Formula; Case; Theory; Remark; Result
gas-phase reaction MnH(CO)5 → MnH(CO)4 + CO; -; a collision-limit estimate on PBE0-D3(BJ); not checked against measurements; "upper bound on log10(k∞/s⁻¹) at 200 °C -2.1; upper bound on log10(k∞/s⁻¹) at 300 °C 1.5; upper bound on log10(k∞/s⁻¹) at 400 °C 4.1"
amorphous InGaZnO4 of low density (5.24 g/cm³); "In atom (neighbours O at 2.02, 2.04, 2.12 and 2.13 Å; nearest metal Ga at 3.17 Å; 2.48 Å from the defect) at an O vacancy (charge +2; the missing O was bonded to 1 In, 2 Ga and 1 Zn; nearest metals Ga at 1.9 Å, Ga at 2.0 Å, Zn at 2.1 Å, In at 2.5 Å and Zn at 3.7 Å)"; LAK ΔSCF on r2SCAN geometries; "not checked against measurements; a learned potential made the glass; includes a lasting rearrangement of the glass; without the cell's charged background, about 0.2 eV higher per unit of positive charge"; In 3d XPS binding energy shift vs. the mean over In atoms in the defect-free film 0.55 eV
the gas-phase dissociation AlH2(NiPr2)⁺ → AlH(NiPr2)⁺ + H; -; ωB97M-V//ωB97X-D3(BJ); not checked against measurements; dissociation energy D_0 1.83 eV
C solute at the Σ3 (112)[11̄0] STGB in fcc Ir; energetically preferred interstitial position, 0.72 nm² of boundary area per solute atom; r²SCAN; this method missed its lab check; solute binding energy relative to an interstitial site in bulk Ir, negative if bound -1.06 eV